DFT results

Crystal & Space group & System & Theory & Remark & Result \\
\hline
Mo$_{2}$C & Pbcn & Ca incorporated on the Mo sublattice, Δμ$_{i}$ ≤ 0 and vacancy E$_{f}$ ≥ 0 as the only bounds on the rich limits, no limits from other compounds & optB86b-vdW on r2SCAN geometries & not checked against measurements & Ca impurity formation energy in the Mo-rich limit, referenced to bulk Ca 1.61 eV; Ca impurity formation energy in the C-rich limit, referenced to bulk Ca 1.33 eV \\
InP (110) surface, no adsorbates & - & etch step Cl2(g) → Cl (on 1 In and 1 P) + Cl (on 1 In), with the surface's In-P parted (Cl2 breaking its Cl-Cl bond), surface area of 1.47 nm² per cell & r2SCAN+rVV10 & - & QTAIM charge of the reacting In atom in the transition state 1.01 e; QTAIM charge of the reacting P atom in the transition state -0.73 e \\
wurtzite AlN & - & Sc incorporated on the Al sublattice next to a N monovacancy, charge -1, spin 1, about Cs symmetry, nucleus: Al with 3 N at 1.92 to 1.94 Å, 2.87 Å from the atom with the most spin, mean of 2 alike & HSE06 & - & aluminum-27 nuclear quadrupole coupling eQV_zz/h -3.30 MHz; electric field gradient asymmetry parameter 0.74; local spin population from Voronoi analysis 0.242 electrons; integrated s spin density inside the atomic PAW sphere 0.029 electrons; spin-up minus spin-down p occupation in the atom's PAW sphere 0.044 electrons; atomic d spin population ρ$_{d}$ (PAW sphere) 0.012 electrons \\
near-interface V_Ga at Al$_{2}$SiO$_{5}$/GaN(0001) & - & in GaN, 1.5 Å from interface 2 (GaN (000$\bar{1}$), N face, against Al$_{2}$SiO$_{5}$), 4 N neighbours & r²SCAN & one site in one model; one charge is only metastable; the defect moves or rebonds away from this site; includes a wider rearrangement of the stack; not converged with the cell's size; the same calculation in HSE06 missed its lab check & trap energy E$_{T}$ − E$_{V}$ for the +4/+3 transition, with respect to the GaN valence band -0.03 eV \\